DFT results

Task: estimate the r2SCAN+D3(BJ) result for a sheet of V2Sn2S5Se3 in Cm (2 layers).
Answer: work function 5.95 eV

Q: What does PBEsol give for Cs on the Rb site (Cs$_\text{Rb}$) in Rb$_2$NaHgF$_6$ (rubidium sodium mercury fluoride) in I4/m (1 in 6)?
A: The substitution energy is -0.08 eV.

Task: estimate the r2SCAN+rVV10 result for Cd on the Si site (Cd$_\text{Si}$) in Pt$_2$Si (diplatinum silicide) in I4/mmm (1 in 8) (remark: doubtful: the cell's symmetry or starting geometry may have kept it from a lower structure).
Answer: density of states within about 0.4 eV of the Fermi level 0.341 states/eV per atom

Task: estimate the r2SCAN+SOC result for VTa$_2$NbC$_4$ (vanadium tantalum niobium carbide) in R$\bar{3}$m.
Answer: density of states within about 0.2 eV of the Fermi level 0.371 states/eV per atom